Crystal, Symmetry, Case, Theory, Remark, Result
Ba2BePaS5, "P21, #4", -, r2SCAN+rVV10, -, magnetic moment 0.00 μB/atom
BaFeN2, "C2/c, #15", -, r2SCAN, -, bulk modulus 68 GPa
CsSrUBr6, "P-31c, #163", -, r2SCAN+U, -, distance to the next valence band of its spin 0.00 eV; distance to the valence top of the other spin 2.59 eV
Tutton salt Rb2Mg(SO4)2·6H2O, -, -, r2SCAN shifted to the HSE06 gap, -, onset of direct absorption at 1 per μm 8.06 eV; computed onset above band gap 1.01 eV; onset of direct absorption at 10 per μm 9.12 eV; direct absorption at 589 nm 0.00 per μm; efficiency of an ideal solar cell 0.5 μm thick by direct absorption 0.0 %
LaAu6Al, P4/mmm, -, r2SCAN, "metallic, and in good metals electrons carry most of the heat", bulk over shear modulus 6.85; longitudinal sound speed 3.12 km/s; transverse sound speed 1.09 km/s; mean sound speed 1.24 km/s; Debye temperature 135 K; minimum lattice thermal conductivity 0.39 W/(m K)
SrRuSbO6, "P312, #149", -, r2SCAN, -, field gradient Vzz (O) 6.62 ×10²¹ V/m²; field gradient's asymmetry (O) 0.96; quadrupole coupling size (O) 4.10 MHz; highest NQR line (O) 1.09 MHz
defect chalcopyrite HgAl2Se4, -, -, r2SCAN, -, hole mass (in the ab plane) 1.8 m_e; hole mass (along c) 1.3 m_e
GaTeS3, P21/c, -, r2SCAN+rVV10, -, distance to the next valence band 0.00 eV
Y4TeSe2S, P2/m, -, r2SCAN, -, volume 24.7 Å³/atom
Rb2CeSnSe4, "P2/m, #10", -, r2SCAN+rVV10, -, distance to the next valence band 1.06 eV
Co2Pt3Cu, "P4/mmm, #123", -, r2SCAN, -, absorption of a small sphere in water (400 to 700 nm) 13 μm²/μm³; absorption of a small sphere in water (700 to 1350 nm) 3.6 μm²/μm³
MgTa2O6, "Pbcn, #60", -, r2SCAN, -, mean Bader charge (Mg) 1.78 e; mean Bader charge (Ta) 3.00 e; mean Bader charge (O) -1.30 e
CoRu2Ir3, "P21/m, #11", iridium-193 Mössbauer spectra, r2SCAN, -, mean isomer shift against Ir metal 0.74 mm/s
Mo2Zn9Al3, "P-3m1, #164", -, r2SCAN, -, interband ε2 (3 eV) 21; interband ε2 (5 eV) 9.9
CaSc(BO3)2, "R-3, #148", -, r2SCAN, -, plasma frequency 1.17 eV; rms Fermi velocity 1.12 ×10⁵ m/s; resistivity times mean free path 43.7 ×10⁻¹⁶ Ω m²; lowest plasma frequency 0.50 eV; highest plasma frequency 1.39 eV; resistivity times mean free path along best axis 31.7 ×10⁻¹⁶ Ω m²
SrRhPdGe2, "I-4m2, #119", -, r2SCAN, -, permittivity at 633 nm (ε1) -2.8; permittivity at 633 nm (ε2) 11